the Ta-Ag compound TaAg5 (P-62m) was studied in PET-OMat-S (machine-learned potential), where its Hill shear modulus equals 47.14 GPa, its Hill-averaged Young's modulus equals 124.3 GPa, its second-order elastic constant C11 equals 200.1 GPa, its second-order elastic constant C12 equals 90.35 GPa, its second-order elastic constant C13 equals 61.96 GPa and its second-order elastic constant C33 equals 200.5 GPa.
SnPb4SeTe4 (I4/mmm) was studied in PET-MAD-S 1.6 (machine-learned potential), where its Hill shear modulus equals 20.81 GPa, its Hill-averaged Young's modulus equals 53.19 GPa, its second-order elastic constant C11 equals 66.76 GPa, its second-order elastic constant C12 equals 45.84 GPa, its second-order elastic constant C13 equals 6.68 GPa and its second-order elastic constant C33 equals 108.0 GPa.
Within SevenNet-0 (machine-learned potential), the calcium lanthanum iron silicide CaLaFe4Si4 (P4/mmm) (with the lattice vectors of CaLaFe4Ge4) is found to have a Hill shear modulus of 28.28 GPa, a Hill-averaged Young's modulus of 69.81 GPa, a second-order elastic constant C11 of 122.5 GPa, a second-order elastic constant C12 of 41.12 GPa, a second-order elastic constant C13 of 28.84 GPa and a second-order elastic constant C33 of 35.21 GPa.
the Ag-Sn compound Ag2Sn (Cmcm) was studied in PET-OMAD-S (machine-learned potential), where its Hill shear modulus equals 16.28 GPa, its Hill-averaged Young's modulus equals 45.81 GPa, its polycrystalline Poisson's ratio ν (Hill average) equals 0.407, its vL (polycrystal) equals 3.264 km/s, its transverse elastic wave velocity in the polycrystal equals 1.294 km/s and its elastic-constant Debye temperature TD equals 163.5 K.
Within PET-OMat-S (machine-learned potential), columbium carbide (Immm) is found to have a Hill shear modulus of 150.5 GPa, a Hill-averaged Young's modulus of 383.9 GPa, a polycrystalline Poisson's ratio ν (Hill average) of 0.275, a vL (polycrystal) of 7.979 km/s, a transverse elastic wave velocity in the polycrystal of 4.443 km/s and an elastic-constant Debye temperature TD of 654.0 K. In experiments on NbC (B1, Fm-3m), the shear modulus is 188 GPa (300 K). In experiments on NbC (Fm-3m), the Young's modulus is 580 GPa and the Debye temperature is 742 K (from elastic constants, per gram-atom of alloy). In experiments on NbC (fcc, Fm-3m), the Poisson's ratio is 0.21.
Within GGA-PBEsol, the cadmium mercury zinc selenide CdHg2Zn2Se5 (R3m) is found to have a Hill shear modulus of 17.86 GPa, a Hill-averaged Young's modulus of 48.34 GPa, a second-order elastic constant C11 of 76.48 GPa, a second-order elastic constant C12 of 42.85 GPa, a second-order elastic constant C13 of 39.53 GPa and a second-order elastic constant C33 of 100.6 GPa.
Within PET-OMAD-S (machine-learned potential), Sn2Si6C7Ge (R3m) is found to have a Hill shear modulus of 97.33 GPa, a Hill-averaged Young's modulus of 243.3 GPa, a second-order elastic constant C11 of 292.1 GPa, a second-order elastic constant C12 of 88.52 GPa, a second-order elastic constant C13 of 87.80 GPa and a second-order elastic constant C33 of 349.2 GPa.
Cd4In2AsPN8 (Pm) was studied in PET-OMat-S (machine-learned potential), where its Hill shear modulus equals 54.22 GPa, its Hill-averaged Young's modulus equals 141.9 GPa, its polycrystalline Poisson's ratio ν (Hill average) equals 0.309, its vL (polycrystal) equals 5.503 km/s, its transverse elastic wave velocity in the polycrystal equals 2.895 km/s and its elastic-constant Debye temperature TD equals 396.2 K.